Computed values

We ran PBEsol on gamma-titanium monoaluminide (P4/mmm) and found that its density of states N(E) averaged over approximately E_F ± 0.2 eV is 0.924 states/eV per atom, its mean carrier speed at the Fermi energy is 3.616 10⁵ m/s, its direction-averaged Drude plasma frequency is 4.914 eV, its Drude plasma frequency for light polarized in the basal plane is 5.083 eV, its ω_p ∥ c is 4.559 eV and its directionally averaged resistivity–mean free path product is 8.675 10⁻¹⁶ Ω m².

We ran r2SCAN on Ti4CN3 (I4/mmm) (lattice parameters set to Zr4CN3 values) and found that its density of states N(E) averaged over approximately E_F ± 0.2 eV is 0.403 states/eV per atom.

When Ti2NbB2 (P4/mbm) (lattice parameters set to Ti2VB2 values) is calculated with HSE06, the density of states N(E) averaged over approximately E_F ± 0.2 eV is 0.587 states/eV per atom.

We ran PBEsol on Ca2Co3Pt (R-3m) and found that its density of states N(E) averaged over approximately E_F ± 0.2 eV is 1.115 states/eV per atom, its spin polarisation in the vicinity of the Fermi level is -53.63 %, its shear modulus (VRH average) is 47.44 GPa, its aggregate Young's modulus Y (VRH) is 124.7 GPa, its c11 is 179.8 GPa and its c12 is 87.80 GPa.

When Ta4W (R-3m) is calculated with SOGGA, the density of states N(E) averaged over approximately E_F ± 0.2 eV is 1.063 states/eV per atom.

When Ni3Pd (I4/mmm) (lattice parameters set to Pt3Pd values) is calculated with SCAN, the density of states N(E) averaged over approximately E_F ± 0.2 eV is 1.297 states/eV per atom, the mean carrier speed at the Fermi energy is 2.427 10⁵ m/s, the spin polarisation in the vicinity of the Fermi level is -77.95 % and the maximum spin magnetic moment on a single atom is 1.036 Bohr magnetons.

We ran revTPSS on Zr2Fe2Al (Immm) (under uniaxial strain of +1.5% in the [100] direction) and found that its density of states N(E) averaged over approximately E_F ± 0.2 eV is 0.720 states/eV per atom.

When Pt3Ag (P-6m2) is calculated with HISS, the density of states N(E) averaged over approximately E_F ± 0.2 eV is 0.667 states/eV per atom and the mean carrier speed at the Fermi energy is 6.828 10⁵ m/s.

We ran revTPSS on SbTe5 (P2/m) and found that its density of states N(E) averaged over approximately E_F ± 0.2 eV is 0.464 states/eV per atom.

We ran PBEsol on Au2CdPbS2Se2 (Fmm2) (lattice parameters set to Ag2CdPbS2Se2 values) and found that its density of states N(E) averaged over approximately E_F ± 0.2 eV is 0.441 states/eV per atom.

When Hf2BTe (R-3m) is calculated with SOGGA, the density of states N(E) averaged over approximately E_F ± 0.2 eV is 0.415 states/eV per atom and the mean carrier speed at the Fermi energy is 5.292 10⁵ m/s.

When BaPtZnIn (R3m) (under uniaxial strain of +0.75% in the [0001] direction) is calculated with HSE06, the density of states N(E) averaged over approximately E_F ± 0.2 eV is 0.443 states/eV per atom and the mean carrier speed at the Fermi energy is 5.360 10⁵ m/s.

When Lu4Au3Li (P4/mmm) (lattice parameters set to Y4Au3Li values) is calculated with r2SCAN, the density of states N(E) averaged over approximately E_F ± 0.2 eV is 0.522 states/eV per atom.

When HfNbInC (P-3m1) is calculated with r2SCAN, the density of states N(E) averaged over approximately E_F ± 0.2 eV is 0.263 states/eV per atom.

When ZrIn2Al (I-4m2) is calculated with HSE06, the density of states N(E) averaged over approximately E_F ± 0.2 eV is 0.286 states/eV per atom, the mean carrier speed at the Fermi energy is 7.725 10⁵ m/s, the shear modulus (VRH average) is 64.00 GPa, the aggregate Young's modulus Y (VRH) is 156.1 GPa, the c11 is 160.7 GPa and the c12 is 85.63 GPa.

When Cu4BP (P4/mmm) is calculated with SCAN, the density of states N(E) averaged over approximately E_F ± 0.2 eV is 0.389 states/eV per atom.

When Ta5Mo2 (R-3m) is calculated with optB86b-vdW, the density of states N(E) averaged over approximately E_F ± 0.2 eV is 0.983 states/eV per atom.

When BaMgAg2In (I-4m2) is calculated with AM05, the density of states N(E) averaged over approximately E_F ± 0.2 eV is 0.583 states/eV per atom.

When Zr2CO (R-3m) (-1% uniaxial strain along [0001]) is calculated with PBEsol, the density of states N(E) averaged over approximately E_F ± 0.2 eV is 0.295 states/eV per atom, the mean carrier speed at the Fermi energy is 6.996 10⁵ m/s, the direction-averaged Drude plasma frequency is 6.088 eV, the Drude plasma frequency for light polarized in the basal plane is 6.841 eV, the ω_p ∥ c is 4.194 eV and the directionally averaged resistivity–mean free path product is 11.13 10⁻¹⁶ Ω m².

When orthorhombic PtSi (Pnma) (+6.75% shear strain between [010] and [100]) is calculated with r2SCAN, the density of states N(E) averaged over approximately E_F ± 0.2 eV is 0.236 states/eV per atom, the strain-induced change in total energy is 11.38 meV per atom and the shear stress σ_s is 3.442 GPa.

We ran r2SCAN on Ta2W3Ti2 (R-3m) (lattice parameters set to Ta2W3Mo2 values) and found that its density of states N(E) averaged over approximately E_F ± 0.2 eV is 1.178 states/eV per atom.

When TaCr2Mn (F-43m) ((111)-plane biaxial strain: +1.2%) is calculated with PBEsol, the density of states N(E) averaged over approximately E_F ± 0.2 eV is 0.681 states/eV per atom, the mean carrier speed at the Fermi energy is 2.371 10⁵ m/s, the strain-induced change in total energy is 3.892 meV per atom and the mean in-plane stress (negative in compression) is 4.087 GPa.

When TaPt (P4/nmm) ((100)-plane biaxial strain: +1.5%) is calculated with WC, the density of states N(E) averaged over approximately E_F ± 0.2 eV is 0.466 states/eV per atom and the mean carrier speed at the Fermi energy is 5.645 10⁵ m/s.

We ran LDA on VMo (Imma) (lattice parameters set to NbMo values) and found that its density of states N(E) averaged over approximately E_F ± 0.2 eV is 0.933 states/eV per atom and its mean carrier speed at the Fermi energy is 3.940 10⁵ m/s.